First-principles data

compound  case  theory  O–H bond length for the most positively charged H [Å]  ZPE correction [kJ/mol]  CN(Ce)
[Ce(HSO$_4$)(H$_2$O)$_7$]²⁺ in aqueous solution  square antiprismatic, doublet, ligand bound by 1 sulfuryl O, protonated at sulfuryl O; ligand, in any protonation state: sulfate  B3LYP-D4/C-PCM with no outer waters  0.972  515.4  8